| Formula | Space group | Theory | Remark | Result |
|---|---|---|---|---|
| barium terbium tungsten oxide Ba2TbWO6 | C2/m | r2SCAN+U shifted to the HSE06 gap | 4f levels left out | calculated absorption onset relative to the band gap 1.69 eV; photon energy at which the direct absorption coefficient reaches 10 μm⁻¹ 2.65 eV; direct contribution to the absorption coefficient at 589 nm 0.29 per μm; maximum theoretical PV efficiency for a 0.5-micrometer-thick absorber (direct absorption only) 8.2 % |
| barium strontium gallium arsenide Ba2SrGa2As4 | C2/m | r2SCAN+rVV10 shifted to the HSE06 gap | - | calculated absorption onset relative to the band gap 0.08 eV; photon energy at which the direct absorption coefficient reaches 10 μm⁻¹ 1.78 eV; direct contribution to the absorption coefficient at 589 nm 13 per μm; maximum theoretical PV efficiency for a 0.5-micrometer-thick absorber (direct absorption only) 10.6 % |
| CuC3NH4I | P-1 | r2SCAN+rVV10 shifted to the HSE06 gap | - | calculated absorption onset relative to the band gap 0.37 eV; photon energy at which the direct absorption coefficient reaches 10 μm⁻¹ 2.89 eV; direct contribution to the absorption coefficient at 589 nm 0.00 per μm; maximum theoretical PV efficiency for a 0.5-micrometer-thick absorber (direct absorption only) 11.4 % |
| rubidium chromium fluoride Rb3CrF7 | P4/mbm | r2SCAN+U shifted to the HSE06 gap | - | calculated absorption onset relative to the band gap 2.00 eV; photon energy at which the direct absorption coefficient reaches 10 μm⁻¹ 4.74 eV; direct contribution to the absorption coefficient at 589 nm 0.00 per μm; maximum theoretical PV efficiency for a 0.5-micrometer-thick absorber (direct absorption only) 0.5 % |
| Gd2H4Te | R-3m | r2SCAN shifted to the HSE06 gap | - | calculated absorption onset relative to the band gap 0.46 eV; photon energy at which the direct absorption coefficient reaches 10 μm⁻¹ 2.54 eV; direct contribution to the absorption coefficient at 589 nm 0.00 per μm; maximum theoretical PV efficiency for a 0.5-micrometer-thick absorber (direct absorption only) 11.6 % |
| potassium osmium chloride KOsCl6 | R-3 | r2SCAN+rVV10 shifted to the HSE06 gap | - | calculated absorption onset relative to the band gap 0.07 eV; photon energy at which the direct absorption coefficient reaches 10 μm⁻¹ 2.30 eV; direct contribution to the absorption coefficient at 589 nm 0.00 per μm; maximum theoretical PV efficiency for a 0.5-micrometer-thick absorber (direct absorption only) 17.4 % |
| calcium cobalt titanium oxide Ca2CoTiO6 | P21/c | r2SCAN+U shifted to the HSE06 gap | - | calculated absorption onset relative to the band gap 0.11 eV; photon energy at which the direct absorption coefficient reaches 10 μm⁻¹ 2.70 eV; direct contribution to the absorption coefficient at 589 nm 0.00 per μm; maximum theoretical PV efficiency for a 0.5-micrometer-thick absorber (direct absorption only) 11.4 % |
| cadmium zinc sulfide CdZn4S5 | P3m1 | r2SCAN shifted to the HSE06 gap | - | calculated absorption onset relative to the band gap 0.27 eV; photon energy at which the direct absorption coefficient reaches 10 μm⁻¹ 4.33 eV; direct contribution to the absorption coefficient at 589 nm 0.00 per μm; maximum theoretical PV efficiency for a 0.5-micrometer-thick absorber (direct absorption only) 7.8 % |
| Cu3P2Se8 | P-3m1 | r2SCAN+rVV10 shifted to the HSE06 gap | - | calculated absorption onset relative to the band gap 0.05 eV; photon energy at which the direct absorption coefficient reaches 10 μm⁻¹ 1.09 eV; direct contribution to the absorption coefficient at 589 nm 24 per μm; maximum theoretical PV efficiency for a 0.5-micrometer-thick absorber (direct absorption only) 29.7 % |
| potassium platinum protactinium sulfide KPtPaS3 | Cmcm | r2SCAN shifted to the HSE06 gap | - | calculated absorption onset relative to the band gap 0.20 eV; photon energy at which the direct absorption coefficient reaches 10 μm⁻¹ 2.11 eV; maximum theoretical PV efficiency for a 0.5-micrometer-thick absorber (direct absorption only) 25.7 % |
| BaMgSiSe4 | P21/m | r2SCAN+rVV10 shifted to the HSE06 gap | - | calculated absorption onset relative to the band gap 0.87 eV; photon energy at which the direct absorption coefficient reaches 10 μm⁻¹ 4.04 eV; direct contribution to the absorption coefficient at 589 nm 0.00 per μm; maximum theoretical PV efficiency for a 0.5-micrometer-thick absorber (direct absorption only) 4.0 % |
| AgSnSeF | P4/nmm | r2SCAN shifted to the HSE06 gap | - | calculated absorption onset relative to the band gap 0.35 eV; photon energy at which the direct absorption coefficient reaches 10 μm⁻¹ 2.06 eV; direct contribution to the absorption coefficient at 589 nm 17 per μm; maximum theoretical PV efficiency for a 0.5-micrometer-thick absorber (direct absorption only) 18.0 % |
| radium strontium telluride Ra3SrTe4 | Cmmm | r2SCAN+rVV10 shifted to the HSE06 gap | - | calculated absorption onset relative to the band gap 0.26 eV; photon energy at which the direct absorption coefficient reaches 10 μm⁻¹ 3.08 eV; direct contribution to the absorption coefficient at 589 nm 0.00 per μm; maximum theoretical PV efficiency for a 0.5-micrometer-thick absorber (direct absorption only) 7.8 % |
| lead lutetium gold sulfide PbLuAuS3 | Cmcm | r2SCAN shifted to the HSE06 gap | - | calculated absorption onset relative to the band gap 0.64 eV; photon energy at which the direct absorption coefficient reaches 10 μm⁻¹ 2.66 eV; direct contribution to the absorption coefficient at 589 nm 0.00 per μm; maximum theoretical PV efficiency for a 0.5-micrometer-thick absorber (direct absorption only) 10.9 % |
| TlAg2(CO3)2 | P-1 | r2SCAN shifted to the HSE06 gap | - | calculated absorption onset relative to the band gap 0.06 eV; photon energy at which the direct absorption coefficient reaches 10 μm⁻¹ 0.96 eV; direct contribution to the absorption coefficient at 589 nm 10 per μm; maximum theoretical PV efficiency for a 0.5-micrometer-thick absorber (direct absorption only) 28.4 % |
| CeYO2Te | I4mm | r2SCAN shifted to the HSE06 gap | - | calculated absorption onset relative to the band gap 0.44 eV; photon energy at which the direct absorption coefficient reaches 10 μm⁻¹ 2.90 eV; direct contribution to the absorption coefficient at 589 nm 0.00 per μm; maximum theoretical PV efficiency for a 0.5-micrometer-thick absorber (direct absorption only) 7.8 % |
| Rb3OBr | Pnma | r2SCAN+rVV10 shifted to the HSE06 gap | - | calculated absorption onset relative to the band gap 0.29 eV; photon energy at which the direct absorption coefficient reaches 10 μm⁻¹ 4.19 eV; direct contribution to the absorption coefficient at 589 nm 0.00 per μm; maximum theoretical PV efficiency for a 0.5-micrometer-thick absorber (direct absorption only) 8.0 % |
| KBiGeS3 | P21/m | r2SCAN+rVV10 shifted to the HSE06 gap | - | calculated absorption onset relative to the band gap 0.23 eV; photon energy at which the direct absorption coefficient reaches 10 μm⁻¹ 1.95 eV; maximum theoretical PV efficiency for a 0.5-micrometer-thick absorber (direct absorption only) 22.8 % |
| K3Bi | P63cm | r2SCAN+rVV10 shifted to the HSE06 gap | - | calculated absorption onset relative to the band gap 0.09 eV; photon energy at which the direct absorption coefficient reaches 10 μm⁻¹ 1.77 eV; direct contribution to the absorption coefficient at 589 nm 36 per μm; maximum theoretical PV efficiency for a 0.5-micrometer-thick absorber (direct absorption only) 15.2 % |
| Ag3VSe3S | R3m | r2SCAN+rVV10 shifted to the HSE06 gap | - | calculated absorption onset relative to the band gap 0.49 eV; photon energy at which the direct absorption coefficient reaches 10 μm⁻¹ 2.28 eV; direct contribution to the absorption coefficient at 589 nm 3.3 per μm; maximum theoretical PV efficiency for a 0.5-micrometer-thick absorber (direct absorption only) 16.1 % |
| C15H8OCl4 | P1 | r2SCAN+rVV10 shifted to the HSE06 gap | - | calculated absorption onset relative to the band gap 0.10 eV; photon energy at which the direct absorption coefficient reaches 10 μm⁻¹ 3.09 eV; direct contribution to the absorption coefficient at 589 nm 0.00 per μm; maximum theoretical PV efficiency for a 0.5-micrometer-thick absorber (direct absorption only) 3.4 % |
| platinum vanadium sulfide Pt3V2S8 | Pbam | r2SCAN shifted to the HSE06 gap | - | calculated absorption onset relative to the band gap 0.23 eV; photon energy at which the direct absorption coefficient reaches 10 μm⁻¹ 1.07 eV; direct contribution to the absorption coefficient at 589 nm 26 per μm; maximum theoretical PV efficiency for a 0.5-micrometer-thick absorber (direct absorption only) 22.1 % |
| terbium dysprosium nitride Tb5DyN6 | C2/m | r2SCAN shifted to the HSE06 gap | 4f levels left out | calculated absorption onset relative to the band gap 0.37 eV; photon energy at which the direct absorption coefficient reaches 10 μm⁻¹ 1.24 eV; direct contribution to the absorption coefficient at 589 nm 22 per μm; maximum theoretical PV efficiency for a 0.5-micrometer-thick absorber (direct absorption only) 19.4 % |
| CsMnICl6 | C2 | r2SCAN+U+rVV10 shifted to the HSE06 gap | - | calculated absorption onset relative to the band gap 0.01 eV; photon energy at which the direct absorption coefficient reaches 10 μm⁻¹ 2.03 eV; direct contribution to the absorption coefficient at 589 nm 11 per μm; maximum theoretical PV efficiency for a 0.5-micrometer-thick absorber (direct absorption only) 31.5 % |